DFT results

| Compound | Symmetry | Case | Method | Electron work function [eV] |
|---|---|---|---|---|
| W-Mo compound W₅Mo | P4/mmm, #123 | (110) facet, 8.9-Å-thick slab | DFT-PBEsol | 4.92 |